Computed values

At the r2SCAN+rVV10 level, P42/mnm CoGa3(100) on Im-3m W(100) shows a work of separation of 4.49 J/m², a shortest distance across the interface of 2.45 Å and a ΔΦ (CoGa3 relative to W) of 0.179 eV. At the r2SCAN+rVV10 level, the fcc Al(110)/L21 Co2FeAl(110) interface shows a work of separation of 3.59 J/m², a shortest distance across the interface of 2.38 Å and a ΔΦ (Al relative to Co2FeAl) of -0.626 eV. At the r2SCAN+rVV10 level, the C15 PrMg2(110)/tetragonal Mo3B2(201) interface shows a work of separation of 3.08 J/m², a shortest distance across the interface of 2.30 Å and a ΔΦ (PrMg2 relative to Mo3B2) of -1.19 eV. According to r2SCAN+rVV10, the rock-salt MgO(100)/trigonal MgI2(0001) interface has a work of separation of 0.251 J/m², a shortest distance across the interface of 3.49 Å and an interface dipole potential of 0.292 eV.